Simulation summary

| Crystal | Space group | Case | Functional | Distance from Al to its farthest first-shell neighbor [Å] | Relative change in the (001) interplanar spacing [%] |
|---|---|---|---|---|---|
| AlBN2 | Cm | +1% biaxial strain in the (001) plane | rev-vdW-DF2 | 1.933 | -0.290 |